1. Zn2SnO4 in P4122, Al_Sn defect: r²SCAN with HSE06 band edges (remark: this method missed its lab check) lowest stable charge -1 e